Simulation summary

With r²SCAN+rVV10, we obtain for antipolar orthorhombic (Pbca) HfO2 with In on 6.25% of the cation sites and compensating vacancies on 1.56% of the O sites (clamped to the polar phase's (001) plane at +2% biaxial strain, in its own lowest orientation, one quasi-random Hf30In2O63 cell) an effective number of nearest neighbors of In of 6.3, an average length of bonds to In of 2.202 Å, an effective number of nearest neighbors of Hf of 6.7, an average length of bonds to Hf of 2.142 Å, an effective number of nearest neighbors of O of 3.4 and an average length of bonds to O of 2.144 Å.

With r²SCAN+rVV10, we obtain for rutile-structured TiO₂ with In-for-Ti and F-for-O substitutions (1 and 1, respectively, per 16-f.u. supercell) (stress-free Cm structure, most stable atomic arrangement found) (remark: not checked against measurements) an effective number of neighbours coordinating indium of 6, a greatest distance of any In atom from its ideal site of 0.10 Å, a greatest distance of any O atom from its ideal site of 0.22 Å and a greatest distance of any F atom from its ideal site of 0.13 Å.